Simulation summary

Stillinger-Weber (force field) run on CdHgSSe (P3m1), -2.4% biaxial strain in the (0001) plane, other dimensions held finished: wavenumber of the lowest-lying optical phonon at the Brillouin zone centre (negative if imaginary) = 68.45 cm^-1
r2SCAN+D3(BJ) run on Bi2Sb2STe5 (R3m), +2% uniaxial strain along [11-20] finished: reciprocal of the direction-averaged inverse hole effective mass = 0.297 mₑ, energy relative to the unstrained structure = 2.117 meV atom⁻¹, stress along the uniaxial loading direction (positive for tension) = 1.057 GPa
r²SCAN run on Cu2SiSe3 (Cc) finished: strong-absorption onset (α = 10 μm⁻¹) = 1.532 eV, spectral reflectance at 589 nm = 30.94 %, 589 nm refractive index = 3.302, optical constant k at λ = 589 nm = 0.785, 193 nm refractive index = 2.457, optical constant k at λ = 193 nm = 1.766
MACE-MPA-0 (machine-learned potential) run on TiPt2Al5 (I4/mmm) (remark: without LO-TO splitting) finished: top zone-centre optical mode = 317 cm^-1